1. Mg2PtHg [Fm-3m]: DFT-r2SCAN volume 17.5 Å³/atom
2. dirubidium peroxide [Immm], carriers: electrons: PBEsol, with the gap widened to HSE06's electronic permittivity with the gap widened to HSE06's 2.5, static permittivity with the gap widened to HSE06's 6.1